When AlI<sub>2</sub>(a) → AlI(a) + I(a) on the Al-terminated (110) face of Al<sub>3</sub>Ta is calculated with RPBE//rev-vdW-DF2 (remark: the top lies below the separated reactants or products), the activation energy from the adsorbed reactant is 0.35 eV.